Simulation summary

With hybrid DFT (HSE06), we obtain for the Ti-V-Ni-Zn compound Ti₃VNiZn [#44] (remark: doubtful: it relaxed to a cell whose proportions differ from the given one's by over 8%) a formation energy per atom of -0.13 eV per atom. With r2SCAN+D4, we obtain for Ra2SO [Imm2] a formation energy per atom of -2.33 eV per atom. With DFT (r2SCAN), we obtain for Cd2AuAg [Fm-3m] a formation energy per atom of -0.16 eV per atom. Calculations on HgGa2Se2 [R-3m] with hybrid DFT (HSE06) (remark: doubtful: it relaxed to a cell whose proportions differ from the given one's by over 8%) yield a formation energy per atom of -0.54 eV per atom.